Relaxed structures from a DFT study of interstitial H in amorphous In-Ge oxide (In:Ge = 5:1)

They can include metastable forms and reference structures, such as a clean host or a free molecule. Learned potentials proposed many of the starting structures, and made any amorphous part.

A periodic cell (Ge10HIn50O95, charge -1), relaxed in r2SCAN:
156
Lattice="12.7206 0 0 0 12.7206 0 0 0 12.7206" pbc="T T T"
In 3.308 0.339 0.012
In 1.002 2.913 0.022
O 4.014 5.386 0.076
In 4.971 3.172 0.168
O 9.6 4.528 0.338
O 8.097 6.969 0.276
In 5.995 6.326 0.429
O 4.606 11.583 0.636
Ge 9.938 12.152 0.718
O 11.735 6.78 0.823
O 0.642 9.581 0.752
In 0.311 11.844 0.824
Ge 10.017 2.774 0.881
O 6.668 4.346 0.863
In 6.75 12.362 0.915
In 11.301 8.902 0.97
O 5.796 8.342 1.056
O 0.578 1.161 1.21
In 7.928 9.003 1.206
O 10.503 0.974 1.389
In 9.697 6.178 1.616
O 11.138 11.035 1.579
O 8.497 2.397 1.714
O 1.334 4.158 1.732
O 11.412 3.344 1.799
O 8.607 11.495 1.815
In 3.066 5.353 1.91
O 4.219 3.457 2.112
O 3.186 0.571 2.22
Ge 7.569 3.761 2.251
O 9.53 8.168 2.33
O 5.215 6.198 2.539
O 2.221 7.096 2.635
In 1.599 9.112 2.651
O 3.637 9.638 2.662
In 12.044 1.623 2.826
O 0.801 11.231 2.945
In 4.167 11.61 2.858
O 6.141 12.079 2.901
In 12.579 4.736 3.031
O 8.568 5.006 2.988
O 12.109 8.725 3.022
In 5.165 8.244 3.135
In 3.097 2.318 3.413
O 7.173 9.094 3.414
O 6.522 3.162 3.535
O 10.978 6.136 3.508
In 11.453 10.796 3.769
In 7.807 11.182 3.768
In 5.135 4.671 3.933
O 1.151 1.768 4.072
O 3.053 4.657 4.079
O 11.371 0.217 4.208
Ge 12.186 7.427 4.304
O 11.702 3.412 4.447
In 8.955 8.221 4.451
O 9.592 10.233 4.452
In 1.272 12.399 4.613
O 0.454 5.961 4.661
In 2.493 6.648 4.762
O 1.164 8.398 4.773
O 3.158 11.524 4.845
O 7.954 0.174 4.877
In 9.819 4.666 4.867
O 4.402 7.628 4.963
O 8.968 2.801 5.09
O 4.152 1.842 5.193
In 6.981 1.953 5.285
In 9.8 0.895 5.515
O 5.486 10.458 5.511
O 8.844 6.464 5.552
O 11.312 8.172 5.651
O 12.665 11.042 5.655
O 5.85 5.252 5.787
In 0.175 2.451 5.901
Ge 3.863 10.717 6.229
O 8.049 9.104 6.45
O 1.241 0.637 6.533
In 0.369 9.184 6.519
O 2.993 6.144 6.747
Ge 6.549 9.91 6.844
O 11.264 1.568 6.911
Ge 6.188 3.863 6.876
In 4.951 6.866 6.857
O 2.705 9.52 6.892
O 10.007 11.8 6.928
In 3.403 1.163 6.973
O 10.348 4.665 7.114
O 8.035 1.426 7.274
O 0.537 3.903 7.347
In 12.082 12.325 7.29
In 9.839 9.717 7.485
O 3.9 11.866 7.545
O 5.321 8.933 7.609
O 7.748 4.368 7.672
In 8.629 6.371 7.68
O 6.835 11.242 7.897
H 6.074 1.489 8.056
Ge 11.764 4.443 8.116
O 11.862 9.916 8.127
O 1.102 7.936 8.167
In 9.167 2.851 8.259
O 5.11 4.191 8.252
In 1.83 5.56 8.259
O 6.548 6.692 8.269
O 5.175 1.328 8.387
O 9.996 7.826 8.406
In 8.519 12.456 8.369
Ge 2.569 8.889 8.594
O 2.485 1.878 8.696
O 12.518 5.845 8.814
O 3.648 7.632 9.169
In 11.917 7.8 9.299
O 12.522 12.462 9.34
O 10.985 3.481 9.385
In 5.165 12.037 9.357
O 9.628 1.085 9.536
O 9.489 10.799 9.452
In 5.82 8.232 9.629
In 3.897 2.984 9.706
O 2.139 10.15 9.676
In 6.6 4.928 9.777
O 2.771 4.844 9.914
O 8.588 5.859 9.974
In 1.744 0.342 10.074
O 7.106 12.576 10.088
O 8.115 3.311 10.162
O 7.73 8.799 10.193
In 11.411 10.873 10.246
O 5.344 10.178 10.382
O 3.752 0.223 10.605
In 11.352 1.286 10.626
O 5.448 3.528 10.899
O 12.246 9.142 10.89
In 7.904 10.737 10.912
O 0.543 1.78 11.034
In 9.865 4.444 10.986
O 10.987 6.53 10.96
O 5.619 6.57 10.985
In 3.333 6.473 11.145
In 9.04 7.567 11.148
In 7.852 1.533 11.193
O 1.129 6.974 11.435
In 1.547 9.395 11.594
O 10.011 2.361 11.875
O 12.436 4.417 11.92
Ge 12.417 6.14 12.019
O 3.345 8.457 12.015
O 1.707 11.741 11.995
O 11.284 12.132 11.979
O 8.658 12.488 12.211
O 3.046 2.379 12.275
O 9.65 9.252 12.385
In 4.898 9.75 12.436
O 6.275 1.406 12.659
O 6.936 10.422 12.712

A periodic cell (Ge10HIn50O95, charge -1), relaxed in HSE06:
156
Lattice="12.7206 0 0 0 12.7206 0 0 0 12.7206" pbc="T T T"
In 3.299 0.305 0.017
In 0.997 2.898 0.041
O 6.953 10.411 0.004
O 3.993 5.407 0.085
In 4.949 3.154 0.17
O 9.618 4.531 0.333
O 8.079 6.947 0.287
In 5.978 6.314 0.431
O 4.612 11.566 0.63
Ge 9.93 12.159 0.717
O 11.717 6.779 0.811
O 0.635 9.574 0.762
In 0.301 11.837 0.848
Ge 10.019 2.781 0.878
O 6.643 4.334 0.859
In 6.746 12.35 0.914
O 5.785 8.332 1.042
In 11.3 8.892 0.993
O 0.552 1.153 1.225
In 7.92 8.966 1.199
O 10.498 0.982 1.369
In 9.697 6.172 1.617
O 11.127 11.039 1.575
O 8.493 2.414 1.69
O 1.324 4.17 1.729
O 11.4 3.334 1.814
O 8.603 11.543 1.812
In 3.058 5.347 1.918
O 4.199 3.442 2.113
O 3.192 0.547 2.223
Ge 7.564 3.767 2.235
O 9.509 8.143 2.342
O 5.24 6.193 2.539
O 2.286 7.126 2.634
In 1.602 9.11 2.656
O 3.636 9.647 2.691
In 12.028 1.618 2.836
In 4.178 11.604 2.862
O 6.142 12.072 2.895
In 12.578 4.719 3.035
O 8.57 5 2.969
O 12.11 8.716 3.026
O 0.782 11.222 2.964
In 5.154 8.236 3.117
In 3.097 2.29 3.411
O 7.16 9.113 3.393
O 6.526 3.181 3.528
O 10.989 6.121 3.511
In 7.823 11.203 3.748
In 11.452 10.802 3.771
In 5.135 4.677 3.931
O 1.149 1.744 4.069
O 3.071 4.691 4.066
O 11.352 0.212 4.201
Ge 12.192 7.421 4.298
O 11.729 3.407 4.447
In 8.916 8.239 4.436
O 9.591 10.23 4.413
O 0.484 5.978 4.609
In 1.268 12.392 4.625
In 2.514 6.668 4.755
O 1.173 8.405 4.771
O 7.973 0.191 4.859
In 9.821 4.689 4.855
O 3.158 11.541 4.854
O 9.009 2.809 5.048
O 4.435 7.613 4.954
O 4.083 1.876 5.217
In 7.05 1.987 5.264
In 9.809 0.899 5.533
O 8.816 6.489 5.526
O 5.473 10.469 5.546
O 11.34 8.153 5.652
O 12.665 11.047 5.675
O 5.847 5.229 5.792
In 0.185 2.45 5.897
Ge 3.854 10.739 6.238
O 8.054 9.155 6.441
O 1.241 0.641 6.538
In 0.358 9.177 6.512
O 3.006 6.167 6.746
In 4.973 6.863 6.844
O 11.29 1.554 6.891
Ge 6.229 3.857 6.872
O 2.723 9.537 6.909
Ge 6.549 9.927 6.856
In 3.384 1.166 6.986
O 10.373 4.766 7.043
O 10.021 11.787 6.955
O 8.124 1.415 7.25
O 0.517 3.921 7.329
In 12.087 12.334 7.298
In 9.822 9.715 7.518
O 5.362 8.91 7.617
O 3.902 11.882 7.551
O 7.79 4.356 7.661
In 8.638 6.36 7.655
O 6.841 11.254 7.908
H 6.044 1.495 8.04
Ge 11.743 4.489 8.069
O 11.842 9.873 8.132
In 1.816 5.59 8.232
O 1.109 7.949 8.155
In 9.149 2.835 8.317
O 5.169 4.169 8.256
O 6.561 6.668 8.262
O 5.16 1.33 8.39
O 9.976 7.812 8.399
In 8.534 12.455 8.381
Ge 2.567 8.893 8.598
O 2.499 1.887 8.72
O 12.518 5.869 8.783
O 3.658 7.659 9.179
O 10.931 3.549 9.327
In 11.902 7.805 9.283
O 12.528 12.438 9.345
In 5.16 12.048 9.364
O 9.476 10.791 9.473
O 9.646 1.077 9.553
In 5.836 8.215 9.624
In 3.898 3.045 9.661
O 2.134 10.133 9.693
In 6.6 4.93 9.798
O 2.784 4.891 9.87
O 8.575 5.839 10.007
In 1.733 0.368 10.095
O 7.105 12.586 10.08
O 8.088 3.286 10.184
O 7.734 8.774 10.222
In 11.406 10.857 10.238
O 5.408 10.186 10.386
O 3.721 0.157 10.612
In 11.338 1.228 10.684
O 5.402 3.554 10.91
O 12.248 9.137 10.87
In 7.847 10.726 10.891
O 0.515 1.773 11.048
In 9.859 4.441 10.987
O 10.992 6.52 10.951
O 5.612 6.568 10.983
In 3.328 6.489 11.148
In 7.846 1.514 11.214
In 9.037 7.543 11.174
O 1.131 6.971 11.46
In 1.535 9.39 11.601
O 10.02 2.375 11.872
O 12.461 4.418 11.931
Ge 12.414 6.138 12.018
O 3.346 8.481 11.996
O 1.684 11.744 12.026
O 11.271 12.11 11.974
O 8.658 12.477 12.2
O 3.031 2.338 12.312
O 9.658 9.194 12.421
In 4.91 9.745 12.425
O 6.273 1.393 12.663

A periodic cell (Ge10In50O95), relaxed in r2SCAN:
155
Lattice="12.7206 0 0 0 12.7206 0 0 0 12.7206" pbc="T T T"
O 3.966 5.39 0.085
In 5.021 3.097 0.261
O 9.572 4.549 0.318
O 8.079 6.938 0.274
In 5.957 6.268 0.529
O 4.642 11.525 0.577
O 0.65 9.653 0.726
Ge 9.938 12.147 0.697
O 11.721 6.821 0.789
In 0.363 11.893 0.831
Ge 9.958 2.815 0.897
In 11.31 8.931 0.942
In 6.767 12.296 0.902
O 6.64 4.321 0.963
O 5.778 8.278 1.103
O 0.507 1.23 1.206
In 7.931 8.943 1.206
O 10.426 0.99 1.373
O 11.158 11.064 1.55
In 9.726 6.161 1.627
O 8.439 2.435 1.732
O 1.387 3.951 1.812
O 8.609 11.456 1.785
O 11.304 3.393 1.895
In 3.075 5.418 1.938
O 3.095 0.475 1.995
O 4.143 3.381 2.11
O 9.542 8.152 2.32
Ge 7.534 3.778 2.378
O 2.041 7.097 2.59
In 1.595 9.139 2.621
O 5.108 6.058 2.665
O 3.648 9.611 2.7
In 11.885 1.618 2.831
In 4.15 11.599 2.777
In 2.621 2.281 2.948
O 0.816 11.238 2.949
O 6.129 12.065 2.887
O 8.569 5.029 3.029
O 12.107 8.751 3.005
In 12.674 4.74 3.12
In 5.162 8.145 3.168
O 7.166 9.024 3.417
O 11.017 6.141 3.479
O 6.505 3.108 3.646
In 7.792 11.102 3.735
In 11.439 10.773 3.751
O 0.947 1.668 4.02
O 2.787 4.787 3.993
In 4.755 4.177 4.104
O 11.309 0.149 4.176
Ge 12.167 7.458 4.293
In 8.964 8.175 4.45
O 9.587 10.184 4.425
O 11.736 3.485 4.529
In 1.271 12.38 4.636
O 3.683 2.249 4.824
O 0.411 6.029 4.766
In 2.461 6.719 4.768
O 1.176 8.469 4.771
O 3.259 11.725 4.828
O 8.019 0.02 4.895
O 9.053 2.718 4.911
In 9.843 4.635 4.858
O 4.363 7.695 5.012
In 7.161 1.835 5.219
O 5.534 10.489 5.524
In 9.851 0.816 5.552
O 8.865 6.414 5.568
O 11.296 8.226 5.634
O 12.687 11.061 5.681
In 0.22 2.464 5.915
O 5.604 4.997 5.851
Ge 3.951 10.923 6.222
O 8.064 9.057 6.428
O 1.342 0.688 6.53
In 0.377 9.196 6.523
In 3.477 1.447 6.71
O 5.662 2.238 6.653
O 3.003 6.123 6.743
In 4.96 6.844 6.809
Ge 6.577 9.867 6.832
O 11.338 1.539 6.906
O 2.791 9.761 6.941
O 10.059 11.74 6.957
O 8.306 1.379 7.133
Ge 5.998 3.892 7.159
O 10.296 4.597 7.173
In 12.119 12.324 7.294
O 0.55 3.888 7.407
O 4.164 12.194 7.44
O 7.688 4.214 7.539
In 9.857 9.665 7.462
O 5.371 8.88 7.61
In 8.623 6.3 7.685
O 6.872 11.172 7.926
Ge 11.764 4.441 8.133
O 1.182 7.995 8.14
O 6.536 6.579 8.232
O 11.87 9.857 8.153
In 9.18 2.833 8.282
In 1.816 5.633 8.257
O 9.984 7.784 8.398
In 8.538 12.438 8.351
O 5.02 4.227 8.546
O 2.769 1.903 8.621
Ge 2.637 8.96 8.577
O 12.492 5.905 8.733
O 3.659 7.664 9.185
In 11.917 7.835 9.289
In 5.197 11.865 9.339
O 12.557 12.454 9.325
O 11.014 3.476 9.423
O 9.49 10.789 9.452
O 9.62 1.069 9.565
In 5.85 8.155 9.603
O 2.211 10.225 9.666
In 1.799 0.351 9.934
In 3.692 3.115 10.01
O 2.619 4.925 10
In 6.577 4.918 9.953
O 8.562 5.822 9.955
O 7.067 12.581 10.036
O 8.091 3.29 10.151
O 7.747 8.757 10.153
In 11.403 10.895 10.247
O 5.344 10.083 10.387
O 3.826 0.211 10.469
In 11.375 1.304 10.626
O 0.604 1.82 10.907
O 10.976 6.506 10.93
O 12.252 9.17 10.889
In 7.934 10.69 10.905
O 5.447 3.484 11.015
In 9.868 4.436 10.985
O 5.604 6.569 11.037
In 7.854 1.501 11.186
In 3.291 6.538 11.191
In 9.037 7.538 11.152
O 1.095 7.021 11.396
In 1.546 9.474 11.565
O 10.014 2.374 11.885
O 1.709 11.805 11.925
O 12.455 4.443 11.967
Ge 12.41 6.173 12.004
O 11.295 12.176 11.961
O 3.296 8.484 12.057
O 3.064 2.376 12.157
O 8.646 12.449 12.178
O 9.647 9.243 12.358
In 4.925 9.663 12.448
In 3.397 0.28 12.575
O 6.257 1.33 12.648
In 0.986 2.9 12.675
O 6.95 10.343 12.692
